Simulation summary

According to r²SCAN+rVV10 with HSE06 band edges, the point defect Mg_i in 1T-hafnium disulphide (best-case growth conditions for incorporation, μ_Mg = -1.55 eV with the elemental standard state as zero) (remark: a lower state may be missing; not checked against measurements) has a defect formation energy ΔHD,q (q = +2, EF = EV) of -3.04 eV and a ΔHf (EF = E_VBM + Eg/2) of -1.19 eV. According to LAK on r²SCAN geometries, Si-site-doped SiGe (F-43m) with 3.7×10²⁰ Bi atoms per cm³ (1.56% of that sublattice) (ordered alloy supercell, periodic charge-neutral doping, pristine r2SCAN lattice constants, SOC not included) (remark: the same calculation in HSE06 missed its lab check) has a Fermi level with the valence band maximum set to zero of 1.192 eV. According to r2SCAN, a free-standing 0.67 nm thick (110) film of W (Im-3m) (3 atomic layers, with 7 H atoms/nm² adsorbed in an ordered layer on the top face) (remark: not checked against measurements) has a hydrogen adsorption energy ΔE_ads per adatom (referenced to ½ H2, negative if favorable, without zero-point correction) of -0.86 eV. At the ωB97M-V/SMD//B3LYP-D4 level, the aqueous-phase reaction in which HO2⁻ oxidizes the Ge-Ge bond of the germanium model cluster GeH2(GeH3)-GeH3 (one-step oxidation pathway at c_etchant = 1 M, model with 3 additional explicit H₂O) (remark: this method missed its lab check; probably too high, as this functional overestimates saddles with a long O-O bond) shows an electronic energy of the transition state relative to the separated reactants (2 Ge-O bonds form, Ge-Ge breaks, O-O breaks and H transfer) of 67.8 kJ/mol. At the rev-vdW-DF2 level, an ordered monolayer of the amine C6H7N (R-NH2 → RNH2*, R = phenyl) on clean Mo(110) (2-molecule cell, 4.77 molecules/nm²) (remark: this kind of calculation missed its lab check; such changes were mostly too negative) shows a work-function modification Δϕ due to the coating of -2.21 eV. At the HSE06 on r²SCAN geometries level, an In atom (neighbours O at 2.14, 2.18, 2.19, 2.20, 2.27 and 2.29 Å; nearest metal Ga at 3.02 Å; 3.91 Å from the defect) at an O vacancy (charge +1; the missing O was bonded to 2 In and 1 Ga; nearest metals In at 1.9 Å, Ga at 2.2 Å, In at 2.2 Å, Zn at 3.8 Å and In at 3.9 Å) in non-crystalline In–Ga–Zn oxide with [In]:[Ga]:[Zn] = 2:1:1 (remark: not checked against measurements; a learned potential made the glass; this method's Ga and In couplings were 30 to 70% too small in two measured radicals; the isotropic part lacks core polarization; this form is never the stable one in HSE06) shows an isotropic hyperfine interaction with the indium-115 nucleus of -17.5 MHz, a smallest-magnitude principal value of the ¹¹⁵In hyperfine tensor of -17.2 MHz, a ¹¹⁵In hyperfine interaction along the principal axis of second-strongest coupling of -17.5 MHz and a strongest principal hyperfine coupling to the indium-115 nucleus of -17.7 MHz. At the PBEsol level, the band of the bend of OH bonded to Si (one mode per cell) at the reacting site after the step O-H* + SiPh(OMe)3 → O-SiPh(OMe)2* + MeOH on amorphous SiO2 with 4.1 OH/nm² (A_cell = 1.5 nm²) (remark: not checked against measurements; one small patch, and a learned potential made the glass; the product may have lower forms; rough, from few k-points) shows a total in-plane IR intensity per cell (both components added) of 38 km/mol. At the rev-vdW-DF2 level, the reaction Ni(CH2CCH2)(Cp)* → Ni(Cp)* + CH2CCH2* on Si-terminated NiSi2(111) (remark: this method missed its lab check; the barrier may be far too high, as the path may not begin at the reactant's lowest pose) shows a transition-state energy relative to the adsorbed reactant of 0.58 eV. At the rev-vdW-DF2 level, the reaction Ir(C2H4)2(Cp)* + H* → Ir(C2H4)2* + CpH* on Si-terminated IrSi(011) (axes b < a < c) (remark: this method missed its lab check; an adsorbed state has a lower form, perhaps behind a barrier; the path may rise further; only an estimate, as no saddle converged) shows an energy barrier measured from the isolated adsorbed reactants of 1.17 eV. According to PBEsol ΔSCF on r²SCAN+rVV10 geometries, an F atom (bonded to 2 Al and Ru of the surface) of reacted WF6 (split into F4W (on Al and Ru) and 2 × F (on Al and Ru)) on clean RuAl(110) (θ = 1.00 nm⁻²) (remark: not checked against measurements; other products may be lower) has a F 1s core-electron binding energy shift (ΔCEBE) relative to F bound to W in an isolated WF6 molecule once the adsorbate-free substrate's work function is added of -3.82 eV. At the ωB97X-D3(BJ) level, gaseous InCl2(NH3)⁺ (singlet, cation of: amminedichloroindium) shows an In–Cl distance (center to ligand) of 2.237 Å, an In–N distance of 2.236 Å, a ∠Cl–In–Cl of 148 degrees and a ∠Cl–In–N of 106 degrees. At the ωB97M-V//ωB97X-D3(BJ) level, the gas-phase dissociation CFCl2I⁻ → CCl2I⁻ + F (remark: not checked against measurements) shows a 0 K dissociation energy of 3.88 eV. According to HSE06-D3(BJ) on r²SCAN+rVV10 geometries, one NH3 molecule on free-standing graphene with a six-atom hole (one ring) whose 6 rim atoms each carry one H (remark: r2SCAN+rVV10 missed its lab check on the few such cases measured) has a physisorption energy (negative if bound) of -0.390 eV. According to optB88-vdW//PBE0-D3(BJ), the gas-phase reaction AlH2Cp → AlH + CpH (remark: the same calculation in ωB97M-V missed its lab check) has an enthalpy change for the reaction at 298 K of 186.7 kJ mol⁻¹. At the r²SCAN+rVV10 level, an S atom (bonded to 3 Cu of the surface) of reacted COS (split into CO (on Cu) and S (on Cu)) on bare Cu(111) (coverage 1.14 per nm²) (remark: other products may be lower) shows a shortest S(adsorbate)–Cu(surface) bond length of 2.20 Å, a length of the longest bond from sulfur to surface copper of 2.22 Å and a z − z(top heavy atom of the adsorbate-free surface) of 1.7 Å. According to rev-vdW-DF2, CH3N(CH2)CH3 adsorbed on Al/Rh-terminated RhAl(110) has a Bader charge on the adsorbate (net) of -0.37 e, a change in work function due to adsorption of one adsorbate per 1.01 nm² of -0.97 eV and a highest harmonic vibrational frequency of the adsorbate of 3015 cm⁻¹.